{"formula": "(101)-oriented α-cristobalite SiO2 with a single-silanol surface concentration of 4.9 × 10¹⁴ cm⁻²", "case": "Si atom (in CH5O3Si; bonded to H, O and C, and to O of the surface) of the adsorbed product of the step O-SiH2Me* + O3 → O-SiHMe(OOOH)* (earlier: SiH3Me binds at O-H and loses H as H2), at a coverage of 0.61/nm²", "xc": "HSE06 ΔSCF on r2SCAN+rVV10 geometries", "remark": "its lab check passed, but had no case like this; the product may have lower forms", "EB(Si 2p3/2) (adsorbate-free surface E_vac = 0, calibrated to one experimental line) [eV]": 107.51, "Si 2p3/2 binding energy shift relative to the substrate peak [eV]": -1.18}
{"formula": "HfH2(CH3O)2 + SiH4 → HfH3(CH3O) + SiH3OCH3 (gas-phase ligand exchange)", "xc": "ωB97M-V//ωB97X-D3(BJ)", "remark": "not checked against measurements", "enthalpy of reaction at 298 K [kJ mol⁻¹]": 118.9, "reaction free energy ΔG at 100 °C and 1 bar [kJ mol⁻¹]": 116.7, "reaction free energy ΔG at 200 °C and 1 bar [kJ mol⁻¹]": 115.5, "reaction free energy ΔG at 300 °C and 1 bar [kJ mol⁻¹]": 114.1, "reaction free energy ΔG at 400 °C and 1 bar [kJ mol⁻¹]": 112.6}
{"formula": "Ga2O3 with an amorphous structure", "case": "O atom (bonded to 3 Ga; 3.54 Å from the defect) at interstitial H (charge +1; as a hydroxyl; nearest metals Ga at 2.4 Å, Ga at 2.4 Å, Ga at 2.8 Å, Ga at 3.0 Å and Ga at 3.3 Å)", "xc": "LAK on r2SCAN geometries", "remark": "such values missed their lab check; a learned potential made the glass", "NQCC C_Q for ¹⁷O [MHz]": 5.11}
{"formula": "InP", "sg": "F-43m", "case": "O on P's site at the P core of the perfect 60° dislocation, Burgers vector 1/2⟨110⟩, line along ⟨110⟩, glide plane (111), core structure: glide set, with a 5/7 ring and a single period, one defect per 16.7 Å of line", "xc": "DFT (r2SCAN)", "nearest-neighbour distance of O in the bulk, charge state +1 [Å]": 2.35, "Löwdin atomic charge on O in the bulk (q = +1) [e]": -0.72}
{"formula": "perovskite CaTiO3 supercell of 8 formula units with 2 Ti replaced by In and 1 O removed", "case": "zero-stress geometry in P1, lowest-energy atomic arrangement found, axes chosen so that apc ≤ bpc ≤ cpc", "xc": "DFT (PBEsol)", "remark": "the same calculation in r2SCAN+rVV10 missed its lab check; the cell is polar, so this may be a frozen ferroelectric's response", "soft-mode frequency along the a axis [1/cm]": 76, "soft-mode frequency (E ∥ b) [1/cm]": 106, "wavenumber of the soft transverse optical phonon polarised along c [1/cm]": 76, "ratio of the soft-mode dielectric strength to the ionic permittivity along a": 0.13, "ratio of the soft-mode dielectric strength to the ionic permittivity along b": 0.22, "Δε_soft/ε_ion along c": 0.13}
{"formula": "reaction AlH(CH3)2* → AlH(CH3)* + CH3* on Al-terminated θ-CuAl2(001) precovered with 2.2 hfac per nm²", "case": "1.83 nm² cell, hfac: hexafluoroacetylacetonate", "xc": "RPBE//rev-vdW-DF2", "remark": "the layer rearranges into a lower form than its reference; the surface itself rearranges; counts from the reactant's rearranged layer; the search may have missed a lower arrangement of the layer", "reverse barrier height, Eb,rev, from products at infinite separation on the surface [eV]": 0.88}
{"formula": "Al(CH3CH(CH2)CH3)2(Me-amd) adsorbed on Al/Cu-terminated η2-CuAl(001) (axes b < c < a)", "case": "Me-amd: N,N'-dimethylacetamidinate", "xc": "rev-vdW-DF2", "remark": "some starts fell apart, so it may be short-lived", "smallest bond length between N of the adsorbate and Al of the surface [Å]": 2.00, "smallest bond length between C of the adsorbate and Al of the surface [Å]": 2.07, "longest Al-C bond length in the adsorbate [Å]": 2.50, "longest C–C bond in the adsorbed species [Å]": 1.54, "longest Al-N bond length in the adsorbate [Å]": 2.01, "longest C-N bond length in the adsorbate [Å]": 1.55}
{"formula": "amorphous In2O3", "case": "reaction In-O + H2 → In-H + H-O of one molecule with one In-O bond, at one 2.24 Å bond picked as typical, with the attacked In bonded to 6 O, and the leaving O to 4 In at angles of 97°, 99° and 111° to the bond", "xc": "r2SCAN+rVV10", "remark": "barely checked against measurements; a learned potential made the glass; probably about 0.2 eV too low, to judge by coupled cluster on molecules; the search is unsure in glasses with a metal; reducing the cations instead may be far more favourable", "transition state energy ETS (referenced to the free gas and pristine glass) [eV]": 1.77, "energy barrier relative to the most stable pre-reaction complex at the bond [eV]": 0.38}